crystal; symmetry; system; theory; result
Ag8Al; I4/mmm; (100) surface, 17.1 Å film; r2SCAN; "⟨dNN⟩ 2.821 Å; distance between the top and bottom atomic planes of the slab 15.65 Å; shortest nearest-neighbor distance 2.772 Å"
monoclinic AlGa3SeTe5; Cm; (010) surface, 6.2 Å thick film; HSE06; "⟨dNN⟩ 2.482 Å; distance between the top and bottom atomic planes of the slab 6.420 Å; shortest nearest-neighbor distance 2.335 Å"
Ti4CuZn; P4/mmm; (110) surface, 8.2 Å film; r2SCAN; "⟨dNN⟩ 2.636 Å; distance between the top and bottom atomic planes of the slab 6.237 Å; shortest nearest-neighbor distance 2.554 Å"
rhombohedral Ga2IrBa; R-3m; (11-20) surface, 4.3 Å thick film; r2SCAN; "⟨dNN⟩ 2.653 Å; distance between the top and bottom atomic planes of the slab 2.994 Å; shortest nearest-neighbor distance 2.420 Å"
hexagonal HfTe; P-6m2; (11-20) surface, 11.1 Å thick film; r2SCAN; "⟨dNN⟩ 2.863 Å; distance between the top and bottom atomic planes of the slab 10.10 Å; shortest nearest-neighbor distance 2.824 Å"
monoclinic ScYLa2O6; P2_1/c; (010) surface, 5.9 Å thick film; r2SCAN; "⟨dNN⟩ 2.129 Å; distance between the top and bottom atomic planes of the slab 4.785 Å; shortest nearest-neighbor distance 1.976 Å"
orthorhombic NbTa2P; Cmcm; (010) surface, 4.8 Å thick film; r2SCAN; "⟨dNN⟩ 2.568 Å; distance between the top and bottom atomic planes of the slab 3.264 Å; shortest nearest-neighbor distance 2.566 Å"
CsNiBr3; P63/mmc; (11-20) surface, 14.8 Å film; HSE06; "⟨dNN⟩ 2.775 Å; distance between the top and bottom atomic planes of the slab 14.75 Å; shortest nearest-neighbor distance 2.503 Å"
L12 FePd3; Pm-3m; (311) surface, 6.9 Å film; r2SCAN; "⟨dNN⟩ 2.502 Å; distance between the top and bottom atomic planes of the slab 5.640 Å; shortest nearest-neighbor distance 2.414 Å"
hexagonal Co3Ru; P-6m2; (11-20) surface, 7.7 Å thick film; PBEsol; "⟨dNN⟩ 2.390 Å; distance between the top and bottom atomic planes of the slab 6.410 Å; shortest nearest-neighbor distance 2.333 Å"
orthorhombic ZnTa2Ti2; Fmmm; (100) surface, 3.5 Å thick film; r2SCAN; "⟨dNN⟩ 2.645 Å; distance between the top and bottom atomic planes of the slab 1.966 Å; shortest nearest-neighbor distance 2.452 Å"
CoLaPO; -; thin film exposing the (100) face, roughly 10 Å in thickness, outermost La sites occupied by Y; PBEsol; "⟨dNN⟩ 2.171 Å; thickness between the outermost atoms 8.045 Å; separation between a replacement atom and the closest atom in the rest of the thin film 2.164 Å"
monoclinic AgPdO2; P2/m; (001) surface, 19.6 Å thick film; r2SCAN; "⟨dNN⟩ 2.039 Å; distance between the top and bottom atomic planes of the slab 18.45 Å; shortest nearest-neighbor distance 1.986 Å"
Hf5C4N; C2/m; (100) surface, 4.7 Å film; r2SCAN; "⟨dNN⟩ 2.083 Å; distance between the top and bottom atomic planes of the slab 3.461 Å; shortest nearest-neighbor distance 2.044 Å"
monoclinic Ag3Au2; C2/m; (001) surface, 4.5 Å thick film; r2SCAN; "⟨dNN⟩ 2.812 Å; distance between the top and bottom atomic planes of the slab 3.331 Å; shortest nearest-neighbor distance 2.803 Å"
orthorhombic At; Cmce; atomically thin sheet, number of layers: 1; HSE06+D3; "⟨dNN⟩ 2.936 Å; thickness between the outermost atoms 0.000 Å; unit-cell edge length a 4.734 Å; unit-cell parameter b 10.10 Å"
monoclinic CoSeBr; C2/m; atomically thin sheet, 2 monolayers; r2SCAN+rVV10; "⟨dNN⟩ 2.370 Å; thickness between the outermost atoms 8.717 Å; mean spacing of neighbouring layers 5.894 Å"
BaSr3Sb2O; I4mm; (100) surface, 12.4 Å film; r2SCAN; "⟨dNN⟩ 2.856 Å; distance between the top and bottom atomic planes of the slab 10.51 Å; shortest nearest-neighbor distance 2.450 Å"
TaFeB4; P6/mmm; (11-20) surface, 4.6 Å film; r2SCAN; "⟨dNN⟩ 1.916 Å; distance between the top and bottom atomic planes of the slab 3.101 Å; shortest nearest-neighbor distance 1.729 Å"
tetragonal NiLaSiN; P4/nmm; (100) surface, 7.6 Å thick film; r2SCAN; "⟨dNN⟩ 2.058 Å; distance between the top and bottom atomic planes of the slab 5.884 Å; shortest nearest-neighbor distance 1.768 Å"
tetragonal PdMoHf2; P4/mmm; (110) surface, 4.7 Å thick film; r2SCAN; "⟨dNN⟩ 2.692 Å; distance between the top and bottom atomic planes of the slab 2.265 Å; shortest nearest-neighbor distance 2.685 Å"
cubic Mg3Ba; Fm-3m; (110) surface, 11.0 Å thick film; r2SCAN; "⟨dNN⟩ 3.229 Å; distance between the top and bottom atomic planes of the slab 11.08 Å; shortest nearest-neighbor distance 3.068 Å"
Ca2Rh6B; Fm-3m; (111) surface, 18.7 Å film; r2SCAN; "⟨dNN⟩ 2.267 Å; distance between the top and bottom atomic planes of the slab 17.20 Å; shortest nearest-neighbor distance 2.072 Å"
tetragonal Nb3Ta5; P4/mmm; (110) surface, 11.6 Å thick film; r2SCAN; "⟨dNN⟩ 2.781 Å; distance between the top and bottom atomic planes of the slab 9.277 Å; shortest nearest-neighbor distance 2.741 Å"